DFT results

gallium(III) nitride, (Si_Ga + Vac_N) complex, total magnetic moment 1 μB for q = +3 and 0 μB for q = +2, metastable configuration at q = +3
functional: DD-r2SCAN + one-dimensional multiphonon theory with HSE06 coupling
remark: one charge is never the lowest (negative U); the pair isn't bound at some charges; the repulsion is overstated; depends on where the coupling is taken; such values missed their lab check badly, and real capture can be far faster
direct MPE hole capture cross section at 300 K (initial charge +2): 5e-22 cm²

silicon, (Se_Si + Vac_Si) complex, spin state with total moment 2 μB for defect charge 0 and 1 μB for defect charge -1
functional: HISS + one-dimensional multiphonon theory with HSE06 coupling
remark: the spin is unsure; such values missed their lab check badly, and real capture can be far faster
direct MPE electron capture cross section at 300 K (initial charge 0): 6.7e-16 cm²

β-silicon nitride, Se_N defect, 3-fold Si-coordinated N site, mean distance 1.73 Å, total magnetic moment 0 μB for q = +1 and 1 μB for q = 0, metastable configuration for q = +1
functional: r2SCAN + one-dimensional multiphonon theory with HSE06 coupling
remark: one charge is never the lowest (negative U); one vibration describes it poorly; such values missed their lab check badly, and real capture can be far faster
direct MPE hole capture cross section at 300 K (initial charge 0): 1.9e-17 cm²

4H-silicon carbide in P63mc, hexagonal, Rh_Si defect, h configuration on the Si sublattice, M(q = +1) = 0 μ_B, M(q = 0) = 1 μ_B
functional: DD-r2SCAN + one-dimensional multiphonon theory with HSE06 coupling
remark: from an extrapolated curve; other routes probably dominate; such values missed their lab check badly, and real capture can be far faster
direct MPE electron capture cross section at 300 K (initial charge +1): 1.2e-21 cm²

monoclinic HfO2 in P21/c, P on O's site, on the O site with 4 Hf neighbours at a mean 2.20 Å, net spin 1 μB at charge +4 and 0 μB at charge +3
functional: r2SCAN + one-dimensional multiphonon theory with HSE06 coupling
remark: it has rearranged away from the named sites; one charge is never the lowest (negative U); the host also self-traps holes; the repulsion is overstated; such values missed their lab check badly, and real capture can be far faster
direct MPE hole capture cross section at 300 K (initial charge +3): 1.5e-22 cm²

IGZO in P2/m, monoclinic, N_i defect, ordered cations, spin moment of 1 μB in the +2 charge state and 2 μB in the +1 charge state, with the +2 state in a metastable geometry
functional: DD-r2SCAN + one-dimensional multiphonon theory with HSE06 coupling
remark: one charge is never the lowest (negative U); other routes probably dominate; such values missed their lab check badly, and real capture can be far faster
direct MPE electron capture cross section at 300 K (initial charge +2): 3.5e-20 cm²

low quartz (silicon dioxide), C_O defect, total magnetic moment 1 μB for q = +1 and 2 μB for q = 0, metastable configuration at q = 0
functional: HSE06 + one-dimensional multiphonon theory
remark: one charge is never the lowest (negative U); one vibration describes it poorly; from an extrapolated curve; near or past the s-wave limit, so it only shows fast capture; such values missed their lab check badly, and real capture can be far faster
direct MPE electron capture cross section at 300 K (initial charge +1): 3e-13 cm²
direct MPE electron capture cross section at 150 K (initial charge +1): 6.7e-13 cm²
direct MPE electron capture cross section at 450 K (initial charge +1): 1.8e-13 cm²
electron trapping coefficient at 300 K via direct multiphonon emission, trap charge state +1 prior to capture: 5.1e-06 cm³/s
local Arrhenius activation energy of the electron-capture cross-section σ_n at about 300 K, trap charge +1 before capture: -0.03 eV

zinc-blende SiGe in F-43m, cubic, B_i defect, atomically ordered alloy, net magnetization 0 μB/cell (q = +1), 1 μB/cell (q = 0), metastable structure at q = 0
functional: HSE06 + one-dimensional multiphonon theory
remark: one charge is never the lowest (negative U); other routes probably dominate; such values missed their lab check badly, and real capture can be far faster
direct MPE hole capture cross section at 300 K (initial charge 0): 1.3e-23 cm²
direct MPE hole capture cross section at 450 K (initial charge 0): 1e-21 cm²
nonradiative hole capture coefficient at 300 K, direct multiphonon emission, for a centre initially in charge state 0: 2.2e-16 cm³/s
E_a(σ_p) near 300 K, q = 0 before capture: 0.29 eV